Simulation summary

- amorphous InGaZnO₄ (a-InGaZnO₄), O atom (neighbours Ga at 1.94 Å (which has 6 O), Ga at 1.96 Å (5 O), Ga at 1.97 Å (5 O), Zn at 2.25 Å (4 O); 3.95 Å from the defect) at interstitial H (charge -1; as H on metal; nearest metals Ga at 1.7 Å, Zn at 1.7 Å, Ga at 3.0 Å, In at 3.3 Å and Ga at 3.4 Å): HSE06 ΔSCF on r2SCAN geometries (remark: not checked against measurements; a learned potential made the glass; the structure isn't a minimum in HSE06; usually not the lowest form at this charge; without the cell's charged background, about 0.2 eV higher per unit of positive charge) O 1s core-level shift (CLS) from the mean O binding energy in the pristine film 0.00 eV